First-principles data

Task: estimate the PET-OMat-S (machine-learned potential) result for PbCd3Se4 (Pm-3m).
Answer: shear modulus (Hill average) 26.63 GPa, Young's modulus (Hill average) 68.50 GPa, elastic constant C11 102.0 GPa, elastic constant C12 29.17 GPa and elastic constant C44 21.55 GPa

Task: estimate the r2SCAN result for CsCl-type RuSi (Pm-3m).
Answer: bulk modulus 285 GPa

Task: estimate the optB88-vdW result for Rb4MoS4 (P-43m).
Answer: net moment 0.2 μB per atom

Task: estimate the optB88-vdW result for ordered Ge0.2Si0.8 (R3m).
Answer: theoretical band gap 0.7 eV
In experiments on Ge0.2Si0.8 (alloy, amorphous), the optical gap is 1.62 eV (film, hydrogenated (a-Si1-xGex:H), glow discharge).

Task: estimate the PBE result for hexagonal WC (P-6m2).
Answer: lowest optical phonon at the zone centre (negative if imaginary) 578.1 cm⁻¹

Q: What does r2SCAN give for Cr4GaSe8 (F-43m) (remark: doubtful)?
A: The density of states within about 0.4 eV of the Fermi level is 0.320 states/eV per atom and the spin polarisation near the Fermi level is 56.22 %.

Task: estimate the PET-OMat-S (machine-learned potential) result for BVC2 (P3m1).
Answer: lowest optical phonon at the zone centre (negative if imaginary) -78.85 cm⁻¹

Task: estimate the PBEsol result for Cd3SSeTe (P1) (Cm site ordering, fraction of unlike pairs = 71%).
Answer: theoretical band gap 0.4 eV

Task: estimate the PBE+U result for In9Ni3Gd2 (Cmcm).
Answer: net moment 0.0 μB per atom

Task: estimate the PBEsol result for NbNO (I4_1md).
Answer: energy of formation -1.8 eV per atom

Task: estimate the PBE result for ordered MoS0.5Te1.5 (P-3m1) (-0.75% (0001) biaxial strain) (remark: doubtful: the gap is so narrow that the bands may be crossed or inverted).
Answer: theoretical smallest direct gap 0.074 eV

Q: What does PBE give for ordered InSb0.5As0.5 (P3m1)?
A: The energy of formation is -0.2 eV per atom.

Q: What does PET-OMat-S (machine-learned potential) give for In3Ga2BN6 (Cm)?
A: The lowest optical phonon at the zone centre (negative if imaginary) is -426.9 cm⁻¹.

Q: What does PBE give for CdZn4S5 (I-4m2) (+3% biaxial strain in the (110) plane, other dimensions held)?
A: The mean distance to the nearest neighbour is 2.431 Å, the shortest distance from Cd to its first shell of neighbours is 2.591 Å and the longest distance from Cd to its first shell of neighbours is 2.591 Å.

Task: estimate the r2SCAN+D3(BJ) result for BiSb3Se3Te3 (R3m) (-2.25% (001) biaxial strain).
Answer: strain normal to the (001) plane 2.378 %

Q: What does PBE0@PBE give for HfCa4N4 (P-1) (-1% (100) biaxial strain)?
A: The theoretical band gap is 2.9 eV.